Crystal  Space group  Case  Functional  Result
NbTi₂N₃  I4/mmm  +2.25% (001) biaxial strain, out-of-plane dimension fixed  PET-OMat-S (machine-learned potential)  total energy per atom referenced to zero strain 20.15 meV atom⁻¹; average of the two in-plane principal stresses (tension taken as positive) 13.34 GPa
ordered Sn₀.₁₂₅Ge₀.₈₇₅  Cm  sheared by +6.75% between the [010] and [100] axes  PET-OMat-S (machine-learned potential)  total energy per atom referenced to zero strain 10.51 meV atom⁻¹; shear component of the stress tensor 1.960 GPa
GaCuSTe  R3m  -1% strain applied along the [0001] axis  PBEsol  total energy per atom referenced to zero strain 0.792 meV atom⁻¹; uniaxial stress (tension positive) -1.087 GPa
NaCuSe  P4/nmm  +2.4% uniaxial strain along [110]  PBEsol+D3(BJ)  total energy per atom referenced to zero strain 1.682 meV atom⁻¹; uniaxial stress (tension positive) 1.316 GPa
SnMgO₂  P2₁/m  sheared by +2.4% between the [001] and [010] axes  PET-MAD-S 1.6+D3(BJ) (machine-learned potential)  total energy per atom referenced to zero strain 1.905 meV atom⁻¹; shear component of the stress tensor 1.568 GPa
PbGe₂Se₃  P3̄m1  -0.8% equibiaxial strain in (0001)  MACE-MPA-0 (machine-learned potential)  total energy per atom referenced to zero strain 0.643 meV atom⁻¹; average of the two in-plane principal stresses (tension taken as positive) -0.516 GPa
ordered W₀.₂₅Mo₀.₇₅Si₂  C2/m  -1.6% equibiaxial strain in (001)  SevenNet-l3i5 (machine-learned potential)  total energy per atom referenced to zero strain 7.034 meV atom⁻¹; average of the two in-plane principal stresses (tension taken as positive) -5.303 GPa
Ni₆PtFe  Pmm2  -1.5% (001) biaxial strain, out-of-plane dimension fixed  EAM (force field)  total energy per atom referenced to zero strain 6.369 meV atom⁻¹; average of the two in-plane principal stresses (tension taken as positive) -6.356 GPa
VTa₃N₄O₄  Cm  uniaxial ε_[010] = +3%, ε_⊥ = 0  PBEsol  total energy per atom referenced to zero strain 11.59 meV atom⁻¹; uniaxial stress (tension positive) 9.991 GPa
ordered Sn₀.₅Ge₀.₅Pb₃  P4̄2m  +1.5% (001) biaxial strain, out-of-plane dimension fixed  PET-MAD-S 1.6 (machine-learned potential)  total energy per atom referenced to zero strain 4.002 meV atom⁻¹; average of the two in-plane principal stresses (tension taken as positive) 1.080 GPa
Sn₂Sb₂Se₅  Cm  -2% strain applied along the [100] axis  r2SCAN  total energy per atom referenced to zero strain 1.920 meV atom⁻¹; uniaxial stress (tension positive) -1.067 GPa
SnZnTi₆  P6̄m2  +0.5% equibiaxial strain in (112̄0)  PBEsol  total energy per atom referenced to zero strain 0.336 meV atom⁻¹; average of the two in-plane principal stresses (tension taken as positive) 1.034 GPa